(10-10) face of GaN with all outermost Ga singly NH2-terminated and all outermost N singly H-terminated, reaction NH2* + MeOH → OMe* + NH3 (surface group's replacement), simulation cell of area 0.99 nm² by HSE06-D3(BJ)//r²SCAN+rVV10 => calculated thin-slab band gap including surface states before the reaction 3.57 eV, position of the slab's highest filled level on the vacuum scale prior to the reaction step -5.72 eV, lowest unoccupied energy level of the starting slab with respect to vacuum -2.15 eV, calculated thin-slab band gap including surface states at the transition state 3.55 eV, calculated final-state band gap E_g of the thin slab (with surface states, without any gas-phase product) 3.58 eV, highest occupied level of the slab relative to the vacuum level after the reaction and removal of any gaseous product -5.77 eV
monoclinic hafnium(IV) oxide, In–Li complex (In_Hf–Li_i), charge -1, spin 1/2, about C1 symmetry, nucleus: In with 7 O at 2.14 to 2.42 Å and 1 Li at 2.42 Å, part of the defect, 4.95 Å from the atom with the most spin by DD-PBE0 on HSE06 geometries (remark: this charge is never the stable one; the isotropic part lacks core polarization) => A_iso(¹¹⁵In) 13.4 MHz, b(¹¹⁵In) (A∥ = a + 2b) 0.08 MHz
AlN(0001) with 0.75 F per top-layer Al atom, surface Al atom (bonded to F and 3 N; 1.7 Å below the adsorbate-free surface's top heavy atom) beside intact adsorbed AlMe2Cl, θ = 1.00 nm⁻² by r²SCAN ΔSCF on r²SCAN+rVV10 geometries (remark: its lab check passed, but had no case like this; the slab has an unscreened polarization field; at best metastable, as a reacted form is lower; a bond of the surface opens) => Al 2p3/2 final-state shift vs. the substrate line 0.41 eV
a-SiC:H (42 at.% H, Si40C44H60), reaction Si-CH3 + HBr → Si-Br + CH4 of one molecule with one Si-CH3 bond, single reactive Si–C bond (1.87 Å, chosen for low TS energy), attacked Si coordinated to 1 H and 3 C, leaving C coordinated to 3 H and 1 Si, making 107°, 112° and 114° with the bond by rev-vdW-DF2 on r²SCAN+rVV10 geometries (remark: barely checked against measurements; the glass is a bond-switching model; probably about 0.2 eV too low, to judge by coupled cluster on molecules; a higher saddle may lie on the way) => energy of the transition state with respect to the separated reactants (free molecule and glass) 0.77 eV, activation energy relative to the molecule's lowest-energy state next to the bond 0.66 eV
gaseous SbMe2(NHtBu), name: (tert-butylamido)dimethylantimony by ωB97M-V without VV10//ωB97X-D3(BJ) => dipole moment 0.86 D
bare Cu(100) surface, ordered monolayer of the alcohol C10H5F17O (R-OH → RO* + ½ H2, R = 1H,1H,2H,2H-perfluorodecyl), 2.63 molecules/nm², 1 per cell by rev-vdW-DF2 (remark: this kind of calculation missed its lab check) => monolayer height, measured from the uncoated surface's highest atom to the molecules' highest atom with H omitted 10.6 Å
ZrF4(100) in the β phase, reaction Zr* + 4 F* + 4 H2O(g) → Zr vacancy + Zr(OH)4(g) + 4 HF(g) at a top Zr atom (originally bonded to 6 F), cell area 1.54 nm² by rev-vdW-DF2//r²SCAN+rVV10 (remark: r2SCAN+rVV10 missed its lab check on which materials etch) => overall reaction energy per atom removed 4.87 eV
interstitial O near the interface of amorphous HfO2 on monolayer WS2, 0.1 Å into the monolayer WS2 from interface 1, bonded to 1 S at charge 0, bonded to 1 H + 1 Hf at charge -2 by TASK (remark: one site in one model; the defect moves or rebonds away from this site; its depth differs with its charge; the same calculation in HSE06 missed its lab check) => U_eff (q = -1) -1.89 eV
amorphous In-Zn oxide (In:Zn = 1:3), O atom (bonded to 1 In and 3 Zn; 3.69 Å from the defect) at interstitial H (charge -1; as a hydroxyl; nearest metals Zn at 2.2 Å, Zn at 2.4 Å, Zn at 2.5 Å, Zn at 2.5 Å and Zn at 2.6 Å) by DFT-r2SCAN (remark: such values missed their lab check; a learned potential made the glass; it may ionize in a larger cell; metals trap two of the electrons, and in HSE06 such forms are almost never as stable as charge +1) => ¹⁷O C_Q -0.95 MHz, electric-field-gradient (EFG) asymmetry η 0.36
Si(100)-(2×1), with one Cl on each dimer atom, etch step (*O)2(*SiCl)SiCl + Cl(g) → (*O)(*SiCl)SiCl2 + *O• (Cl• breaking the Si-O back bond, from the Si side; O inserted in two of its back bonds), 1.18 nm² cell by r²SCAN+rVV10 (remark: this method missed its lab check on barriers; a lower path may exist; any barrier to the etchant's arrival is left out; its electronic state is in doubt; other bonds change too; semilocal DFT tends to lower or remove radicals' barriers; the saddle covers only a later part of the step; without the halogen atom's spin-orbit coupling) => relative energy of the transition state, with the separated reactants as zero -0.78 eV
(0001)-oriented LaF3 surface, reaction La* + 3 F* + 2 CF3COOH(g) → La vacancy + LaF(CF3COO)2(g) + 2 HF(g) at a top La atom (originally bonded to 9 F), cell area 1.33 nm² by r²SCAN+rVV10 (remark: this method missed its lab check on which materials etch) => overall reaction energy per atom removed 5.91 eV
gas-phase ion-pair formation e⁻ + La(NH2)(NEtMe)2 → La(NEtMe)2⁺ (rearranged) + NH2⁻ + e⁻ by r²SCAN-D4//ωB97X-D3(BJ) (remark: not checked against measurements) => E_th (thermochemical, 0 K) 7.74 eV
3C-SiC (F-43m), Zn on Si's site, 3C polytype, charge -1, spin 1/2, about C3v symmetry by DFT-HSE06 => summed spin population Σρ(C) 0.88 electrons, summed spin population Σρ(Si) 0.04 electrons, summed spin population Σρ(Zn) 0.07 electrons
aqueous Si-O scission with the H3PO4/H3O⁺ pair as the etchant (Si(OSiH3)2F-OSiH3 cluster for SiO2), associative mechanism, 3 additional explicit waters, preformed etchant complex at 1 mol/L by LC-ωPBE-D3(BJ)/SMD//B3LYP-D4 (remark: this method missed its lab check) => relative free energy of the product complex (PC) at 25 °C, with the sum of the isolated reactants set to zero 39.5 kJ/mol
reaction Ru(C2H5)Cp(CO)2* → Ru(C2H4)Cp(CO)2* + H* on Ru(0001) precovered with 5.0 O per nm², A = 1.59 nm² by harmonic transition-state theory on optB88-vdW//rev-vdW-DF2 (remark: the same calculation in rev-vdW-DF2 missed its lab check on clean surfaces' barriers; may be too fast, as any rise to the separated fragments isn't counted) => log₁₀ of the forward rate constant k_f (s⁻¹) at 200 °C 2.7, log₁₀ of the forward rate constant k_f (s⁻¹) at 300 °C 4.3, log₁₀ of the forward rate constant k_f (s⁻¹) at 400 °C 5.4
TMS-silylated amorphous SiO2 with 2.1 O-SiMe3 and 2.1 OH per nm², O atom (in O2; bonded to O, and to Si of the surface) of reacted O2 (turned into CH3O2 (with CH3 from the slab, on Si)), θ = 0.69 nm⁻² by HSE06 ΔSCF on r²SCAN+rVV10 geometries (remark: not checked against measurements; one small patch, and a learned potential made the glass; the surface is metastable, as it has a lower form; other products may be lower) => shift in O 1s core ionisation energy relative to oxygen attached to 2 H in H2O gas -2.20 eV
the reaction CH3C(CH3)O* + O* → CH3C(CH2)O* + OH* on W(110) by rev-vdW-DF2 (remark: not checked against measurements) => reaction energy with each species adsorbed separately 0.56 eV
self-trapped holes (a peroxide at charge +2) in amorphous In-Ga-Zn oxide (In:Ga:Zn = 1:4:1) by DFT-r2SCAN (remark: a learned potential made the glass; not checked against measurements, and a related check on crystals missed) => inter-site SD of the +2/0 charge transition level (CTL) for sites at the top of the VB 0.23 eV, site-to-site spread (1σ) in the +2/0 transition level above E_v for sites at the top of the valence band 0.24 eV
amorphous gallium zinc oxide with an atomic Ga:Zn ratio of 2:1, O atom (neighbours Ga at 1.81 Å (which has 4 O), Ga at 1.85 Å (3 O), Zn at 1.99 Å (4 O); 3.6 Å from the defect) at an O vacancy holding one H (charge 0; as H on metal; the missing O was bonded to 2 Ga and 1 Zn; nearest metals Ga at 1.7 Å, Ga at 1.9 Å, Zn at 2.0 Å, Zn at 3.1 Å and Ga at 3.3 Å) by HSE06 on r²SCAN geometries (remark: a learned potential made the glass; it may ionize in a larger cell; this form is never the stable one in HSE06) => s-like net spin within the atom's PAW radius 0.012 electrons, α minus β p-electron population in the atom's PAW sphere 0.036 electrons
bare Ge(100) in the p(2×2) buckled-dimer reconstruction, N atom (in C6H18N3Ti; bonded to 2 C and Ti, and to Ge of the surface) of the adsorbed product of the step Ti(NMe2)4 → Ti(NMe2)3* + NMe2*, θ = 0.78 nm⁻² by r²SCAN ΔSCF on r²SCAN+rVV10 geometries (remark: its lab check passed, but had no case like this; the product may have lower forms) => binding energy E_b of the nitrogen 1s level with respect to the vacuum level of the surface without adsorbates (calibrated to one measured line) 403.88 eV
rutile germanium(IV) oxide (P42/mnm, tetragonal), vacancy–vacancy complex (VO–VO), charge +1, spin 1/2, about C2h symmetry, nucleus: O with 3 Ge at 1.88 to 1.93 Å, 1.93 Å from the atom with the most spin, mean of 2 alike by DFT-HSE06 => ¹⁷O isotropic hyperfine coupling constant -3.38 MHz, ¹⁷O anisotropic HFCC A_aniso (A∥ = A_iso + 2A_aniso) -0.72 MHz, ¹⁷O NQCC 8.42 MHz, EFG asymmetry (V_xx − V_yy)/V_zz 0.04, integrated spin magnetization in the atom's Voronoi volume 0.002 electrons, net p-electron spin within the atom's projector augmented-wave sphere 0.002 electrons
amorphous In-Ga oxide (In:Ga = 1:1), O atom (neighbours Ga at 1.83 Å (which has 4 O), Ga at 1.94 Å (4 O), In at 2.08 Å (5 O); 2.47 Å from the defect) at interstitial H (charge -1; as H on metal; nearest metals Ga at 1.6 Å, In at 2.0 Å, Ga at 2.7 Å, In at 2.7 Å and Ga at 3.3 Å) by r²SCAN ΔSCF (remark: not checked against measurements; a learned potential made the glass; usually not the lowest form at this charge; without the cell's charged background, about 0.2 eV higher per unit of positive charge) => O 1s core-level binding energy shift relative to the O average in the defect-free film -0.08 eV
aqueous Ge–H oxidation of germanium, modeled as a GeH(GeH3)(OH)-H cluster, with H2O2 as the oxidant, microsolvated by 3 additional H2O, c(etchant) = 1 mol/L, oxidation in multiple steps by LC-ωPBE-D3(BJ)/SMD//B3LYP-D4 (remark: this method missed its lab check) => Gibbs free energy of the reactant complex relative to the separated reactants at 25 °C 24.1 kJ/mol, G_rel of the 1st TS (Ge–O formation with 2-fold H transfer, 25 °C, separated reactants as reference) 95.8 kJ/mol, G_rel of the intermediate (adduct, 25 °C, separated reactants as reference) 94.9 kJ/mol, free energy of the second transition state (formation of the H-O bond with cleavage of the Ge-H and O-O bonds) with respect to the isolated reactants at 25 °C 176.1 kJ/mol, relative free energy of the product complex (PC) at 25 °C, with the sum of the isolated reactants set to zero -364.4 kJ/mol
β-phase Si3N4(0001) functionalized with 6.0 NH2 nm⁻² and 6.0 NH nm⁻², one impact of a neutral 50 eV Ar atom, along the surface normal, aiming point 0.1 Å from the uppermost Si atom, trajectory missing H 0.9 Å above the top by 0.52 Å and N at the top by 0.98 Å, 0 K slab, depth d > 0 below the host's highest atom, d < 0 above it by r²SCAN molecular dynamics (remark: one trajectory, not a mean) => increase in potential energy at t = 29.3 fs 18.22 eV, increase in potential energy at t = 31.8 fs 23.57 eV, increase in potential energy at t = 60 fs 29.24 eV, increase in potential energy at t = 93.5 fs 25.19 eV, increase in potential energy at t = 124.1 fs 22.10 eV, increase in potential energy at t = 155.5 fs 20.93 eV
clean Al(111) surface, C atom (in CH3; bonded to 3 H, and to Al of the surface; one of 2 alike) of the adsorbed product of the step AlMe2* → AlMe* + Me* (earlier: AlMe3 monomer dissociates at its bond to Me), θ = 0.91 nm⁻² by r²SCAN on r²SCAN+rVV10 geometries (remark: the product may have lower forms) => net Bader charge of the carbon atom in the ground state -0.76 e, Bader charge on C in the core-hole state, including the charge of the hole -1.35 e, Bader electrons gained by the adsorbate upon core-hole creation (overestimates the charge transfer) 0.62
Ge–O bond-breaking reaction in aqueous OH⁻ etching of SiGe oxide, modeled by the Ge(OH)3-OSiH3 cluster, 4 additional explicit waters, etchant concentration 1 mol/L, associative mechanism, alternative to the lowest-energy path located by LC-ωPBE-D3(BJ)/SMD//B3LYP-D4 (remark: this method missed its lab check) => Gibbs free energy barrier at 25 °C (largest rise from the reactants or any preceding minimum) 32.6 kJ/mol
cubic diamond (carbon), F on a lattice site (FC), q = -2, point group C1 by HSE06 at r²SCAN's lattice => bond length r(F–C) in the defect centre 1.296 Å
amorphous form of Ga2O3, Ga atom (neighbours O at 1.81, 1.84, 1.85 and 1.87 Å; nearest metal Ga at 3.02 Å; 3.94 Å from the defect) at an O vacancy (charge +2; the missing O was bonded to 3 Ga; nearest metals Ga at 2.4 Å, Ga at 2.5 Å, Ga at 2.7 Å, Ga at 3.1 Å and Ga at 3.7 Å) by HSE06 ΔSCF on r²SCAN geometries (remark: not checked against measurements; a learned potential made the glass; includes a lasting rearrangement of the glass; without the cell's charged background, about 0.2 eV higher per unit of positive charge) => Ga 2p core-level binding energy shift relative to the Ga average in the defect-free film -0.36 eV
second transition-state structure of NH2O⁻-induced Si-C bond rupture in aqueous Si(OSiH3)2(OH)-CH3 (low-k OSG cluster), 3 further explicit waters, etchant at 1 mol/L, associative path; at this point: Si-C breaks and H transfer by B3LYP-D4/C-PCM => Si-C bond distance (bond to the leaving group) 2.355 Å, absolute value of the imaginary frequency 1138 cm⁻¹
monoclinic zirconium(IV) oxide (P21/c, monoclinic), vanadium substituting for Zr, charge +2, spin 1/2, about C1 symmetry, nucleus: V with 6 O at 1.71 to 2.35 Å, part of the defect, 2.86 Å from the atom with the most spin by DFT-HSE06 (remark: not checked against measurements; a lower, rearranged state exists) => eQV_zz/h (⁵¹V) -4.37 MHz, EFG asymmetry (V_xx − V_yy)/V_zz 0.44
tin diffusing along a symmetric Σ3 (111)[1-10] tilt boundary in FCC rhodium by RPBE (remark: the same calculation in r2SCAN missed its lab check) => energy of the segregated solute minus that at its most stable site in bulk Rh -0.03 eV
bixbyite diindium trioxide, vanadium substituting for In, charge 0, spin 1, on the In site with 6 O at a mean 2.19 Å, about C2 symmetry, nucleus: In with 6 O at 2.12 to 2.25 Å, 3.35 Å from the atom with the most spin, mean of 2 alike by DFT-HSE06 (remark: the isotropic part lacks core polarization) => A_iso(¹¹⁵In) 42.8 MHz, b(¹¹⁵In) (A∥ = a + 2b) 0.82 MHz